DFT results

r2SCAN predicts that triclinic Mo4Gd2O15 in No. 2 (remark: the magnetic order is undecided) has a largest atomic moment of 6.88 μB, a magnetisation of 0.00 T and a lead of parallel spins over the best other order of 0.0 meV per magnetic atom.

r2SCAN+rVV10 gives InSb2S4Cl in C2/m a density of 3.51 g/cm³, an energy above competing phases of 60 meV/atom and a cohesive energy of 3.29 eV/atom.

HSE06 gives trigonal AlAgP2Se3S3 in No. 147 a theoretical band gap of 2.56 eV.

r2SCAN predicts that the rhombohedral Be6Cu7 (10-11) surface in No. 166 has a work function of 4.54 eV.

r2SCAN predicts that the cubic GaMgF3 (310) surface in No. 221 has a surface energy of 0.38 J/m2.

r2SCAN+DMFT at 600 K with no U on the anions, paramagnetic, at long wavelengths gives monoclinic V3Nb6O11 in No. 12 (double counting: following, bands: r2scan, kelvin: 600, wavelength: 633) a long-wave refractive index by DMFT of 3.41.

r2SCAN, with independent particles predicts that tetragonal Al5CuW8 in No. 123 has a film's extinction coefficient k at 365 nm of 2.72 and a film's refractive index n at 365 nm of 3.56.

PBEsol predicts that trigonal GaPtLi in No. 164 has a bulk modulus of 110 GPa.

r2SCANh gives CsCdAlP2 in Cccm a theoretical band gap of 1.80 eV.

PBEsol predicts that orthorhombic MoScBC in No. 63 has a formation energy of -0.56 eV/atom.

r2SCAN+U gives monoclinic Rh15FeO24 in No. 7 a shear modulus of 119 GPa and a Young's modulus of 309 GPa.

r2SCAN predicts that Co2Ti10CN4I3 in P-4m2 (wavelength: 555, thickness: 200) has a least plasma energy over polarisations of 0.00 eV, a ratio of the second-greatest to the greatest of the three principal plasma energies of 1, a reflectance at 555 nm of 30 %, a plasmonic quality −ε1/ε2 at 555 nm of 0.00, a lightness L* of 62 and a redness a* of 6.